Computed values

Ir4 Nb3 Zn1 (P4/mmm), (110) face, 8.1 Å film / HSE12 / density of states within about 0.2 eV of the Fermi level: 0.605 states/eV per atom
Co4Pt5Ni4 (I4/m), (101) surface, 10.2 Å film / r2SCAN / density of states within about 0.2 eV of the Fermi level: 0.811 states/eV per atom / spin polarisation near the Fermi level: -61.73 % / largest spin moment on one atom: 2.231 μB
Ca3 Ga3 Pt1 Sn2 (P-62m), (10-10) face, 6.2 Å film / v2-sregTM / density of states within about 0.2 eV of the Fermi level: 0.766 states/eV per atom
hexagonal Laves phase Be2Re, (10-10) face, 3.8 Å film / TASK / density of states within about 0.2 eV of the Fermi level: 0.401 states/eV per atom
Nb5S2 (I4/mmm) / PBEsol / density of states within about 0.2 eV of the Fermi level: 0.670 states/eV per atom / shear modulus (Hill average): 40.42 GPa / Young's modulus (Hill average): 110.5 GPa / elastic constant C11: 283.7 GPa / elastic constant C12: 137.8 GPa / elastic constant C13: 77.84 GPa
Al4 Co1 Gd2 Ge2 (I4/mmm), (001) face, 9.7 Å film / HSE12s / density of states within about 0.2 eV of the Fermi level: 0.346 states/eV per atom / largest spin moment on one atom: 7.189 μB
Au1 Ca1 Ga2 Pd1 (P4/nmm), (100) face, 8.4 Å film / r2SCAN+rVV10 (remark: doubtful) / density of states within about 0.2 eV of the Fermi level: 0.616 states/eV per atom
Si1 Ta3 (I-4), (100) face, 10.2 Å film / HSE06 / density of states within about 0.2 eV of the Fermi level: 0.506 states/eV per atom
Ge1 Mn1 Y1 (P4/nmm) / PBEsol / density of states within about 0.2 eV of the Fermi level: 0.719 states/eV per atom / spin polarisation near the Fermi level: -36.13 % / shear modulus (Hill average): 58.11 GPa / Young's modulus (Hill average): 145.6 GPa / elastic constant C11: 164.5 GPa / elastic constant C12: 86.23 GPa
Cu4 Ni1 Rh1 (P4/mmm), (110) face, 7.3 Å film / r2SCAN (remark: doubtful) / density of states within about 0.2 eV of the Fermi level: 0.937 states/eV per atom
ZrPd2In, (110) film, about 7 Å thick / BLYP / density of states within about 0.2 eV of the Fermi level: 0.813 states/eV per atom
La1 Si1 Zn1 (I-4m2), (100) face, 8.5 Å film / r2SCAN+SOC / density of states within about 0.2 eV of the Fermi level: 0.604 states/eV per atom
HfIrSn (F-43m), (110) surface, 11.1 Å film / vdW-DF-cx / density of states within about 0.2 eV of the Fermi level: 0.914 states/eV per atom
MnS2 (P63mc) / LDA / density of states within about 0.2 eV of the Fermi level: 0.622 states/eV per atom / spin polarisation near the Fermi level: -10.39 % / largest spin moment on one atom: 2.571 μB [experimental value: MnS2 (Pa-3): ordered moment 5 μB (for Mn, 4.2 K)]
Ag2 Al1 (C2/c), (001) face, 4.6 Å film / MGGAC (remark: doubtful) / density of states within about 0.2 eV of the Fermi level: 0.369 states/eV per atom
Nb2 Ni1 (I4/mcm), (100) face, 12.3 Å film / r2SCAN+rVV10 / density of states within about 0.2 eV of the Fermi level: 1.093 states/eV per atom
Ag1 Cu1 Ge2 La1 (I-4m2) / HSE06 / density of states within about 0.2 eV of the Fermi level: 0.219 states/eV per atom
Pt6 Rh2 Ru1 (C2/m), (010) face, 7.7 Å film / r2SCAN / density of states within about 0.2 eV of the Fermi level: 1.512 states/eV per atom
Ag3 Al1 Au4 (P4/mmm), (110) face, 4.2 Å film / HSE06 (remark: doubtful) / density of states within about 0.2 eV of the Fermi level: 0.317 states/eV per atom
Cu2 S4 V1 (P-42m), isolated sheet, 1 layer / rVV10 / density of states within about 0.2 eV of the Fermi level: 0.981 states/eV per atom
Al1 Ni3 (Pmmn), (001) face, 4.3 Å film / r2SCAN / density of states within about 0.2 eV of the Fermi level: 1.305 states/eV per atom
Cu1 Hf4 Zn1 (P4/mmm), (110) face, 6.7 Å film / PBEsol / density of states within about 0.2 eV of the Fermi level: 1.298 states/eV per atom
C1 Nb2 (P-3m1), (11-20) face, 7.8 Å film / r2SCAN / density of states within about 0.2 eV of the Fermi level: 0.555 states/eV per atom
Ca1 Ni1 Sb2 (P4/nmm), (100) face, 6.5 Å film / LDA / density of states within about 0.2 eV of the Fermi level: 0.770 states/eV per atom
Bi2 S1 Sc2 Sr2 (I4/mmm), (100) face, 12.2 Å film / LDA / density of states within about 0.2 eV of the Fermi level: 0.942 states/eV per atom
Cu1 Hf1 Pd2 (I4/mmm), (100) face, 7.9 Å film / HSE06 / density of states within about 0.2 eV of the Fermi level: 0.614 states/eV per atom
Hf2 Ta3, thin (001)-oriented layer, about 9 Å thick ({433} on the underlying cubic axes) / r2SCAN / density of states within about 0.2 eV of the Fermi level: 1.076 states/eV per atom
Cu1 Mg4 Zn1 (I422), (100) face, 13.1 Å film / optB88-vdW / density of states within about 0.2 eV of the Fermi level: 0.390 states/eV per atom
TiHf2NbO8 (Cmmm), (100) surface, 10.1 Å film / MS-PBEl / density of states within about 0.2 eV of the Fermi level: 0.140 states/eV per atom / spin polarisation near the Fermi level: 99.42 % / largest spin moment on one atom: 0.895 μB
Ag4 Al1 Au1 (Cmmm), (010) face, 12.5 Å film / r2SCAN+SOC / density of states within about 0.2 eV of the Fermi level: 0.304 states/eV per atom
Sr2CaAu2 (P4/mbm), (101) surface, 11.8 Å film / MS-PBEl / density of states within about 0.2 eV of the Fermi level: 0.652 states/eV per atom
ScNiCu (I4mm) / HLE17 / density of states within about 0.2 eV of the Fermi level: 0.622 states/eV per atom / mean Fermi velocity: 3.400 10⁵ m/s